According to LDA, the (010) surface of ordered Si0.5Sn0.5 (space group Amm2) (16.9 Å slab, dangling bonds saturated with H) (remark: doubtful: it includes the strain energy of another functional's geometry) has an E_surf with the bulk solid and H2 molecules as reference states of 0.233 J m⁻².
At the PET-OMat-S (machine-learned potential) level, a neutral hydrogen vacancy (VH) (next to 1 Ce, 10 H and 3 Y) in CeY2H9 (space group P-3m1) (36-atom simulation cell, with respect to the elemental phases) shows a ΔE_f of -0.01 eV.
According to PBEsol, Mo3V (space group Cmmm) has a density of states N(E) averaged over approximately E_F ± 0.2 eV of 0.548 states/eV per atom, an average Fermi velocity of 6.078 10⁵ m/s, a shear modulus (VRH average) of 109.6 GPa, a VRH Young's modulus of 288.3 GPa, a polycrystalline Poisson's ratio ν (Hill average) of 0.315 and a longitudinal wave velocity of the polycrystalline aggregate of 6.526 km/s.
According to PW91, a neutral N vacancy (site 3 of 4) in YSc2N3 (space group P2/m) (24-atom cell, from the pure elements) (remark: doubtful: it includes the strain energy of another functional's geometry) has a ΔE_f of 3.89 eV.
At the PBEsol+D3 level, a neutral silicon vacancy (VSi) (site 2 of 2) in ordered Mg0.5Zn0.5SiN2 (space group Pc) (cell size N_atoms = 32) shows a total magnetic moment per cell of 3.995 μB and a maximum spin magnetic moment on a single atom of 0.274 μB.
At the PBEsol level, the (001) surface of B1 MgO (4.2 Å thick layer) shows an E_vac − E_CBM of 1.91 eV. Experimentally, MgO (Fm-3m) has an electron affinity of 0.85 eV.
At the SevenNet-l3i5+D3(BJ) (machine-learned potential) level, NaLi5CdBr8 (space group Immm) shows a K_0 of 28 GPa.
According to LAK, Ta2LuLaO8 (space group P2) (remark: doubtful) has a directional harmonic mean hole mass ⟨1/m_h*⟩⁻¹ of 2.542 m₀.
According to rev-vdW-DF2, CdI2-type HfS2 has an electron band mass of 0.57 m₀.
At the PBE+D3(BJ) level, SnZrS2Se2 (space group Pm) shows an average interlayer spacing of 5.938 Å.
At the PBEsol+D3 level, a sheet of tolbachite (CuCl2) (space group C2/m) (1 ML) (remark: doubtful: the gap is so narrow that the bands may be crossed or inverted) shows a theoretical band gap E_g of 0.14 eV.
At the PBE+D3(BJ) level, a sheet of WSTe (space group P-3m1) (N = 3 layers) shows a directional harmonic mean hole mass ⟨1/m_h*⟩⁻¹ of 0.463 m₀.
According to PBEsol, the (100) surface of Ga2InP3 (space group I-4m2) (3.9 Å thick layer) has an E_vac − E_CBM of 3.76 eV.
At the PET-OMAD-S (machine-learned potential) level, a sheet of SnZrSe4 (space group P2/m) (1 ML) (remark: doubtful: it includes the strain energy of another functional's geometry) shows a formation enthalpy of -0.78 eV per atom.
According to PBEsol, the (010) surface of CrMoW2N4 (space group Cm) (7.1 Å thick layer) has a surface energy σ of 2.36 J m⁻².
According to PBEsol, the (100) surface of ordered PbTe0.25S0.25Se0.5 (space group I4/mmm) (6.2 Å thick layer) has a surface energy σ of 0.17 J m⁻².